[HISS] Ti2NbNi intermetallic in P4/mmm, no. 123 (remark: doubtful: it relaxed to a cell whose proportions differ from the given one's by over 8%): lowest optical phonon frequency at Γ (imaginary shown as negative) = 136.5 cm⁻¹
[r²SCAN] Sr2AgAs (strontium silver arsenide) in Fm-3m, no. 225: lowest optical phonon frequency at Γ (imaginary shown as negative) = 75.07 cm⁻¹
[GGA-PBEsol] Ge7Si3 in R3m, no. 160, under biaxial strain of +0.8% in the (11-20) plane: lowest optical phonon frequency at Γ (imaginary shown as negative) = 50.42 cm⁻¹
[HSE] chalcopyrite zinc tin nitride in I-42d, no. 122, at a pressure of 7.5 GPa: lowest optical phonon frequency at Γ (imaginary shown as negative) = 145.8 cm⁻¹
[GGA-PBEsol] Zr3B4 in Immm, on the lattice of Nb3B4: lowest optical phonon frequency at Γ (imaginary shown as negative) = 202.7 cm⁻¹
[r²SCAN] InAl6N7 (indium aluminum nitride) in R3m, no. 160: lowest optical phonon frequency at Γ (imaginary shown as negative) = 69.00 cm⁻¹, average electronic part of the relative permittivity = 4.655, polarization-averaged long-wavelength refractive index = 2.158
[r²SCAN] Cd3ZnO4 (cadmium zinc oxide) in Pm, no. 6: lowest optical phonon frequency at Γ (imaginary shown as negative) = 46.69 cm⁻¹
[r²SCAN] La2Co3Ge (lanthanum cobalt germanide) in R-3m, no. 166: lowest optical phonon frequency at Γ (imaginary shown as negative) = 47.97 cm⁻¹